DFT results

HBr/Si(111)-(2×2) (adatoms plus rest atoms) at 3.9 HBr nm⁻², from the clean surface, removal of one surface atom as SiBr2(g), cell area 1.53 nm² by r²SCAN+rVV10 (remark: not checked against measurements; a rebuilt layer, which a real surface needn't reach; an upper bound) => energy of removal at the most favourable site found, using surface ligands where any are needed 4.14 eV
amorphous oxide with a metal composition of In:Ga:Zn = 1:1:4, O atom (bonded to 1 In and 3 Zn at 2.00 to 2.05 Å), quenched structure 5, no defects by HSE06 on r²SCAN geometries (remark: such values missed their lab check; a learned potential made the glass; the sign means little, as η is near 1) => ¹⁷O QCC (C_Q) -3.36 MHz
amorphous InGaZnO4 quenched at 3 K/ps, H atom (neighbours Zn at 1.62 Å (which has 3 O), In at 2.11 Å (6 O); nearest O at 2.48 and 2.64 Å) at an O vacancy with one H 2.2 Å away (charge -1; as H on metal; the missing O was bonded to 2 Ga and 1 Zn; the metals nearest to the vacant site are Ga at 1.6 Å, Ga at 1.6 Å, Zn at 2.1 Å, Ga at 3.2 Å and Zn at 3.4 Å) by LAK on r²SCAN geometries (remark: such values missed their lab check, which had only other elements; a learned potential made the glass; metals trap two of the electrons, and in HSE06 such forms are almost never as stable as charge +1) => quadrupolar coupling C_Q(²H) 0.047 MHz, electric-field-gradient (EFG) asymmetry η 0.43
CdF2(111), reaction Cd* + pyridine(g) → Cd(py)* (py = pyridine) at a top Cd atom (originally bonded to 7 F), 1.50 nm² cell by HSE06-D3(BJ)//r²SCAN+rVV10 (remark: not checked against measurements) => reaction energy ΔE for taking up the ligand -1.03 eV
one Ir atom filling a single Co vacancy 0.1 Å beneath the Co/Si-terminated (100) facet of CoSi by rev-vdW-DF2 (remark: this method missed its lab check on pure metals) => energy of the impurity at this site relative to the same kind of site 4.3 Å deep (negative means more stable here) -0.59 eV
rutile GeO2 (P4_2/mnm, tetragonal), Mo_Ge, total magnetic moment 0 μB for q = +2 and 1 μB for q = +1 by hybrid DFT (HSE06) (remark: such energies were too low in their lab check) => vertical transition energy for radiative electron capture, initial charge state +2 2.01 eV, vertical photoionization energy for hole emission from charge state +2 1.76 eV
RuCp2 adsorbed on chlorinated α-Al2O3(0001), with 5.1 terminal Cl and 5.1 bridging OH per nm², molecular adsorbate, areal density 0.73 nm⁻² by r²SCAN+rVV10 => net QTAIM charge of the adsorbate 0.00 e, vacuum-level change caused by the adsorbate -0.07 eV
HfO2(001) (monoclinic, hydroxylated, 7.6 bridging OH/nm²), band of the Hf-Cl stretch of Cl bonded to Hf (one mode per cell) at the reacting site after the step O-H* + (O)2HfCl2* → (O)3HfCl* + HCl (earlier: HfCl4 binds at O-H and loses Cl as HCl, then the grafted group loses Cl as HCl to another O-H; one surface proton had also moved), simulation cell of 1.1 nm² by rev-vdW-DF2 (remark: the product may have lower forms) => average length of the bonds undergoing the stretching vibration 2.366 Å
hexagonal Al3Ir (P6_3/mmc, hexagonal), isolated [10-10] wire in vacuum, 0.46 nm in diameter,, 8-atom Al6Ir2 repeat unit by DFT (r2SCAN) => fraction of bulk bonds broken in the ideal cut (bond cutoff 3.06 Å) 48 %, proportion of under-coordinated atoms in the unrelaxed, as-cut geometry 100 %
Mg adatom on W(110) by transition-state theory on PBEsol with r²SCAN+rVV10's prefactor (remark: the same calculation in r2SCAN+rVV10 missed its lab check on barriers) => surface-diffusion hop rate per path, lowest-barrier direction, 25 °C 2.8e+08 s⁻¹, surface-diffusion hop rate per path, lowest-barrier direction, 100 °C 1.8e+09 s⁻¹, surface-diffusion hop rate per path, lowest-barrier direction, 250 °C 1.6e+10 s⁻¹, surface-diffusion hop rate per path, lowest-barrier direction, 400 °C 5.1e+10 s⁻¹
a bilayer of SnSSe (S-Sn-Se from the bottom) on SnSSe (Se-Sn-S from the bottom) in AcB CbA stacking, sites lettered from the bottom, anions in capitals by optB86b-vdW (remark: not checked against measurements) => absolute VBM position (referenced to the vacuum above) -6.130 eV, vacuum-aligned CBM (top-side vacuum reference) -5.464 eV
tetragonal IrO2 (P4_2/mnm, tetragonal), Sn solute, chemical potentials bounded by the elemental phases or spontaneous vacancy formation, competing compounds not considered by PBEsol on r²SCAN geometries (remark: not checked against measurements) => equilibrium interstitial diffusion activation energy Q in the Ir-rich limit, measured from its lowest-energy site 7.38 eV, equilibrium interstitial diffusion activation energy Q in the O-rich limit, measured from its lowest-energy site 10.03 eV
amorphous In-Zn-O with In:Zn = 1:2, Zn atom (bonded to 5 O; 2.48 Å from the defect) at two interstitial H from a split H2 (charge 0; as one H on metal and a hydroxyl; the metals nearest to either H are Zn at 1.6 Å, Zn at 2.4 Å, Zn at 2.4 Å, Zn at 2.5 Å and In at 2.6 Å) by DFT (r2SCAN) (remark: not checked against measurements; a learned potential made the glass; with the core hole its sign may differ) => initial-state Zn 1s core-level binding energy shift relative to the Zn average in the defect-free film 0.07 eV, Zn 1s BE shift (initial state only, same atom, defective minus pristine) 0.05 eV
an SnS-type monolayer of SnSiSSe (Si and S above, Sn and Se below), relaxed from a polar start by DFT (r2SCAN) (remark: not checked against measurements; another form is lower than the polar one) => lattice constant along the armchair (AC) axis 5.013 Å, in-plane lattice constant along zigzag 3.640 Å, geometric thickness (between the outermost planes of atomic centers) 2.76 Å, metal off-centring along the armchair axis 0.802 Å, step in the planar-averaged electrostatic potential, upper vacuum minus lower -0.995 V
amorphous Al2O3 on an amorphous InGaZnO4 substrate, added Cl atom (bonded to 2 Ga at 2.55 to 2.62 Å and 1 In at 2.58 Å; 2.0 Å into the amorphous InGaZnO4 from the interface) at an O vacancy with added 2 Cl (charge 0; 0.4 Å into the amorphous InGaZnO4 from the interface) in a stack by hybrid DFT (HSE06) (remark: one small model of the interface; includes a wider rearrangement of the stack) => net charge on Cl from ground-state IAO population analysis -0.22 e
silyl-transfer reaction IrCl3 + SiH2Cl2 → Ir(SiHCl2)Cl2 + HCl in the gas phase by r²SCAN-D4//ωB97X-D3(BJ) (remark: not checked against measurements; strong spin-orbit coupling is left out) => enthalpy of the transition state at 298 K relative to the separated reactants for step 1 of 2 on the triplet pathway -110.2 kJ mol⁻¹
initially bare MgO(100), after replacing 5.7 O per nm² by 2 Br each, cell area 1.41 nm² by r²SCAN+rVV10 (remark: a rebuilt layer, which a real surface needn't reach; from a provisional projection) => average ICOHP of the intact Mg–O back bonds before surface modification (lifted surface Mg bonded to 5 added Br) -1.41 eV, ICOHP on the modified surface averaged over the intact backbonds to O neighbors of a raised surface Mg bearing 5 added Br -1.32 eV
amorphous oxide with a metal composition of In:Ga:Zn = 5:1:6, O atom (bonded to 1 In and 3 Zn at 1.99 to 2.38 Å), quenched structure 7, no defects by HSE06 on r²SCAN geometries (remark: such values missed their lab check; a learned potential made the glass; the sign means little, as η is near 1) => ¹⁷O QCC (C_Q) 3.75 MHz
Sn substituting for one Ru atom at a depth of 0.3 Å in Ru(10-11) by RPBE on rescaled rev-vdW-DF2 geometries (remark: the same calculation in rev-vdW-DF2 missed its lab check on pure metals) => Sn-for-Ru substitution energy vs. α-Sn(s) and Ru(s) -1.32 eV, energy of the impurity at this site relative to the same kind of site 4.4 Å deep (negative means more stable here) -2.12 eV
cubic InAl3As4 (P-43m, cubic), Co_In, atomically ordered alloy, each species in equilibrium with its pure elemental phase by rev-vdW-DF2 with HSE06 band edges (remark: not checked against measurements) => E_form (EF at midgap) 1.47 eV, most stable charge state with the Fermi level at midgap -1 e
the aqueous cleavage of the Si-F bond of Si(OH)3-F by acid hydrolysis with H3O⁺, 2 further explicit waters, etchant at 1 mol/L, associative path by PBE0-D3(BJ)/SMD//B3LYP-D4 (remark: this method missed its lab check; the change with temperature is unreliable; probably too high, as the hydronium must stay beside the bond) => base-10 logarithm of the per-bond Eyring rate in s⁻¹ at 80 °C and an etchant concentration of 1 mol L⁻¹ -1.5, base-10 logarithm of the per-bond Eyring rate in s⁻¹ at 160 °C and an etchant concentration of 1 mol L⁻¹ -0.3
monoclinic Ga2O3, (S_O + N_O) complex, net charge +3, oxygen site of coordination number 3, defect symmetry C1 by RPBE at r²SCAN's lattice => N-S bond distance at the defect in the 80-site cell with one k-point 1.633 Å
rhombohedral Bi3SbTe6 (R-3m, rhombohedral), Na_i, atomically ordered alloy, growth limit most favourable to defect formation, sodium chemical potential of -1.78 eV measured from the element by r²SCAN+rVV10 with HSE06 band edges (remark: a lower state may be missing; not checked against measurements) => formation energy at the VBM for charge state +1 0.25 eV, E_form (EF at midgap) 0.60 eV
B1-phase GaN with Be occupying 8.33% and Ge occupying 8.33% of cation sites, σ = 0, single SQS configuration, Ga40Be4Ge4N48 by DFT (PBEsol) (remark: the same calculation in r2SCAN+rVV10 missed its lab check) => total energy relative to the wurtzite structure 831.4 meV per formula unit
cubic Y2O3 (Ia-3), Zr on Y's site next to Zr on Y's site, charge -1, spin 1/2, on the Y site with 6 O at a mean 2.28 Å and the Y site with 6 O at a mean 2.28 Å, about C1 symmetry, nucleus: Zr with 6 O at 2.10 to 2.81 Å, part of the defect, 3.49 Å from the atom with the most spin by DD-PBE0 on HSE06 geometries (remark: hardly checked against measurements for such a metal; much of the isotropic part may be the PAW potential's error; the isotropic part is numerically unsure by about 3 MHz; the orbital term is left out, and may be large; the isotropic part lacks core polarization) => ⁹¹Zr isotropic hyperfine coupling constant -2.65 MHz
amorphous oxide with a metal composition of In:Ga:Zn = 3:1:2, Ga atom (bonded to 4 O; 3.42 Å from the defect) at an O vacancy holding one H (charge +1; as H on metal; the missing O was bonded to 1 In and 2 Zn; nearest metals Zn at 1.9 Å, Zn at 2.0 Å, In at 2.1 Å, In at 3.3 Å and Ga at 3.4 Å) by LAK on r²SCAN geometries (remark: such values missed their lab check; a learned potential made the glass) => gallium-71 quadrupolar coupling C_Q 21.1 MHz
CH3N(CH3)CH2CH(ads) on CoSi2(110) with Co/Si termination by rev-vdW-DF2 (remark: this method missed its lab check) => formation energy (gas-phase references: CH4, NH3, H2) 2.64 eV
the reaction ScCp3* → Sc(cyclo[CCHCHCHCH])Cp2* + H* on Sc/Si-terminated ScSi(010) (axes c < a < b) by optB88-vdW//rev-vdW-DF2 (remark: this method puts whole depositions too far uphill; an adsorbate's ring lies on the surface, and has nearly left its metal) => reaction energy at infinite separation of the adsorbed species -0.83 eV
aqueous cleavage of the Sn-O bond of Sn(CH3)(OH)2-OSn(OH)2CH3 (a cluster model of a tin-oxo resist) by oxalic acid, 1 M etchant, 3 more waters treated explicitly, bond from the metal to the incoming group forms first by ωB97M-V/C-PCM//B3LYP-D4 (remark: this method missed its lab check; the vibrations don't confirm a saddle; includes the metal's uptake of water; the metal may hold too few waters; forms with a further bridge, which can be much lower, were left out) => Gibbs energy of the Sn–O bond-forming transition state (TS2) at 25 °C measured from the reactants at infinite separation -39.9 kJ mol⁻¹
(100) germanium with a 2×1 dimer reconstruction and every dimer atom singly Br-terminated, etch step (*Ge)2(*GeBr)GeBr + H2O(g) → (*Ge)2(*GeBr)Ge(OH) + HBr(g) (H2O replacing Br), in-plane cell area of 1.28 nm² by transition-state theory on HSE06-D3(BJ)//r²SCAN+rVV10 (remark: r2SCAN+rVV10 missed its lab check on barriers) => log10 of the reaction rate per free site in s⁻¹ from the gas phase at 1 Torr and 25 °C -10.2, log10 of the reaction rate per free site in s⁻¹ from the gas phase at 1 Torr and 250 °C -5.0, log10 of the reaction rate per free site in s⁻¹ from the gas phase at 1 Torr and 600 °C -2.1, common logarithm of the rate coefficient in s⁻¹ for crossing the barrier from the adsorbed state at 25 °C -6.5, common logarithm of the rate coefficient in s⁻¹ for crossing the barrier from the adsorbed state at 250 °C 1.5, common logarithm of the rate coefficient in s⁻¹ for crossing the barrier from the adsorbed state at 600 °C 5.7
the reaction Al(CH3)2Cl* → Al(CH3)Cl* + CH3* on Al/Sc-terminated Al3Sc(111) precovered with 10.3 Sc per nm², 1.16 nm² cell by rev-vdW-DF2 (remark: this method missed its lab check on clean surfaces' barriers; the barrier may be too high, as the path starts above the reactants' lowest state; the clean surface's value is doubtful) => ΔEa,app (covered − clean), with gas-phase reference states -1.32 eV
bare (111)-oriented palladium surface, Cl atom (bonded to Hf) of intact adsorbed HfCl4, coverage 0.95 × 10¹⁴ cm⁻² by RPBE ΔSCF on r²SCAN+rVV10 geometries (remark: its lab check passed, but had no case like this; a charge-transfer final state, so the main line may lie higher) => binding energy of the Cl 2p3/2 photoemission line (zero at the Fermi level, calibrated using one measured line) 197.83 eV